{"formula": "Ti6PdSn2", "sg": "P-62m", "xc": "r2SCAN meta-GGA", "resistivity × MFP, worst axis [×10⁻¹⁶ Ω m²]": 71.4}
{"formula": "Fe14IrGa", "sg": "Cmmm", "xc": "r2SCAN meta-GGA", "Fe 3d partial density of states at the Fermi level per eV per Fe atom": 0.46, "Ir 5d partial density of states at the Fermi level per eV per Ir atom": 0.33, "Ga 4s partial density of states at the Fermi level per eV per Ga atom": 0.078, "Ga 4p partial density of states at the Fermi level per eV per Ga atom": 0.19}
{"formula": "Cu1 Sr1 Te3 Y1", "sg": "Pnma", "xc": "r2SCAN+rVV10", "calculated min. direct gap (incl. SOC) [eV]": 0.65}
{"formula": "Br5 I2 Pb2 Rb3", "sg": "I4/mmm", "xc": "r2SCAN+rVV10", "electron mass m* in the basal (ab) plane [m_0]": 0.22, "electron effective mass along c [m_0]": 5.5}